At the PBEsol+DMFT level, Ti2SnAsTe2 (space group P-4m2) shows a largest lasting moment of a d shell in the paramagnet of 0.205 μB, a largest instantaneous moment of a d shell of 1.635 μB and a mass enhancement of the quasiparticles of 1.221.
According to PBEsol+DMFT, Pt8NiAg (space group P2/m) has a largest lasting moment of a d shell in the paramagnet of 0.585 μB, a largest instantaneous moment of a d shell of 1.045 μB and a mass enhancement of the quasiparticles of 1.236.
According to PBEsol+DMFT, BaSr3Co2Pd2N2 (space group Fmmm) (-0.5% biaxial strain in the (010) plane) has a largest lasting moment of a d shell in the paramagnet of 1.542 μB and a largest instantaneous moment of a d shell of 1.935 μB.
According to PBEsol+DMFT, V4SnC2Se (space group P-6m2) has a largest lasting moment of a d shell in the paramagnet of 0.243 μB, a largest instantaneous moment of a d shell of 1.840 μB and a mass enhancement of the quasiparticles of 1.330.
At the PBEsol+DMFT level, TaRhAl (space group Imma) shows a largest lasting moment of a d shell in the paramagnet of 0.069 μB, a largest instantaneous moment of a d shell of 1.201 μB and a mass enhancement of the quasiparticles of 1.028.
According to PBEsol+DMFT, Mo2Co3Ag (space group P-6m2) (lattice fixed to that of Mo2Co3Ni) has a largest lasting moment of a d shell in the paramagnet of 0.366 μB, a largest instantaneous moment of a d shell of 1.750 μB and a mass enhancement of the quasiparticles of 1.593.
At the PBEsol+DMFT level, FeCoNi4 (space group Pmm2) shows a largest lasting moment of a d shell in the paramagnet of 2.329 μB and a largest instantaneous moment of a d shell of 2.643 μB.
According to PBEsol+DMFT, MoSi (space group P4/nmm) has a largest lasting moment of a d shell in the paramagnet of 0.111 μB, a largest instantaneous moment of a d shell of 1.719 μB and a mass enhancement of the quasiparticles of 1.083.
According to PBEsol+DMFT, NiGe (space group P2_13) has a largest lasting moment of a d shell in the paramagnet of 0.044 μB, a largest instantaneous moment of a d shell of 0.974 μB and a mass enhancement of the quasiparticles of 1.187.
According to PBEsol+DMFT, TiV2S4Se2 (space group P-3m1) has a largest lasting moment of a d shell in the paramagnet of 0.672 μB, a largest instantaneous moment of a d shell of 1.921 μB and a mass enhancement of the quasiparticles of 1.629.
According to PBEsol+DMFT, BaCa2LaNi (space group P4/mmm) has a largest lasting moment of a d shell in the paramagnet of 0.011 μB, a largest instantaneous moment of a d shell of 0.932 μB and a mass enhancement of the quasiparticles of 1.023.
At the PBEsol+DMFT level, α-Ti (-2% uniaxial deformation along [0001]) shows a largest lasting moment of a d shell in the paramagnet of 0.125 μB, a largest instantaneous moment of a d shell of 1.675 μB and a mass enhancement of the quasiparticles of 1.202.